Computed values

formula & case & method & remark & core-level O 1s binding energy (from the vacuum level of the adsorbate-free surface, calibrated to one measured line) [eV] & core-level O 1s binding-energy shift (relative to the substrate's own line) [eV] \\
\hline
OH-terminated α-cristobalite SiO2(101) bearing 4.9 single Si–OH groups per square nanometer & surface O atom (bonded to Si, and to W of the adsorbate; 0.3 Å below the adsorbate-free surface's top heavy atom) beside the adsorbed product of the step O-WCl4* + H2O → O-WCl3(OH)* + HCl (earlier: WCl5 binds at O-H and loses Cl as HCl), coverage = 0.61/nm2 & HSE06 ΔSCF on r2SCAN+rVV10 geometries & its lab check passed, but had no case like this; the product may have lower forms & 537.66 & -0.29 \\
fluorinated monoclinic HfO2(-111), with 18.3 F per nm² & O atom (bonded to H and C; donating an H bond to F) of intact adsorbed acetylacetone (enol), coverage 0.76 per nm² & PBEsol ΔSCF on r2SCAN+rVV10 geometries & its lab check passed, but had no case like this; the surface is metastable, as it has a lower form; a bond of the surface opens & 540.80 & 2.97 \\